Computed values

Rb2TlAs (space group Amm2), in the Cs2TlAs lattice; PBEsol; calculated bandgap energy 0.25 eV